When a Si dangling-bond center (•Si≡N3) with its Si replaced by Sb near the interface between SiO2 and the underlying Si3N4 (a-Si3N4 side of interface 1, d = 6.8 Å) is calculated with HISS (remark: one site in one model; a metastable level in HSE06; the defect moves or rebonds away from this site; the same calculation in HSE06 missed its lab check), the defect level (-1/-2) above EV of a-Si3N4 is 3.04 eV.